Simulation summary

DFT-LDA run on HfO2:Sn (Pca2₁, Sn on 18.8% of cation sites), no applied stress, one SQS realization with cell contents Hf26Sn6O64 (remark: not checked against measurements) finished: ε∞ (mean) = 5.15
transition-state theory on optB88-vdW//r²SCAN+rVV10 run on amorphous WO3 surface bearing 4.1 OH groups per square nanometer, a model of the native oxide on W metal, HfCl4 adsorbed on a full inhibitor layer of bis(dimethylamino)dimethylsilane (bound by SiMe2(NMe2)2 + 2 H* → SiC4H13N* + C2H7N; 2.0 per nm²), 1.46 nm² supercell (remark: not checked against measurements; one patch of a glass that a learned potential made; other bonds change too; with estimated vibrations) finished: Arrhenius desorption activation energy of the intact molecule at 250 °C = 1.34 eV, base-10 logarithm of the rate constant for desorption of the intact molecule in s⁻¹ at 150 °C = 1.8, base-10 logarithm of the rate constant for desorption of the intact molecule in s⁻¹ at 250 °C = 4.9, base-10 logarithm of the rate constant for desorption of the intact molecule in s⁻¹ at 350 °C = 6.9
r²SCAN+rVV10 run on isolated slab with 6 metal-atom layers built from bulk P21/c ZrO2 in the (010) orientation, after adsorption of 2 HF per 27 Å² on each of the two surfaces (remark: not checked against measurements) finished: surface energy σ (mean of both faces, relative to the crystal and free HF at 0 K) = -0.85 J m⁻², energy with respect to the bulk monoclinic (P21/c) phase and isolated HF at 0 K = -236.2 meV per cation, mean HF uptake energy per molecule, relative to the adsorbate-free film (negative if downhill) = -2.048 eV
ωB97X-D3(BJ) run on gaseous Ni(CO)2(NH3)⁺, doublet, cation of: amminedicarbonylnickel finished: q_Hirshfeld(Ni) = 0.25 e, algebraically smallest Hirshfeld charge of an individual carbon monoxide ligand = 0.18 e, highest sum of the C and O Hirshfeld charges within one carbonyl ligand = 0.20 e, partial charge carried by the NH₃ ligand in the Hirshfeld scheme = 0.36 e, Hirshfeld spin population on the Ni atom = 0.92, lowest CO ligand spin population (Hirshfeld) = 0.02